Re$_2$Al (space group I4/mmm), stoichiometric crystal / PBEsol + transition-state theory with r²SCAN vibrations (remark: the same calculation in r2SCAN missed its lab check on diffusion in compounds; the path's top is no true saddle, so the barrier is a little low; a lower path may exist) / local Arrhenius slope −k$_B$ ∂ln D/∂(1/T) at 300 °C for net-transport, non-tracer D of Re along c: 6.45 eV / log10 of the mass-transport (non-tracer) diffusion coefficient of Re along the c axis in cm²/s at 100 °C: -86.0 / log10 of the mass-transport (non-tracer) diffusion coefficient of Re along the c axis in cm²/s at 300 °C: -55.6 / log10 of the mass-transport (non-tracer) diffusion coefficient of Re along the c axis in cm²/s at 400 °C: -47.2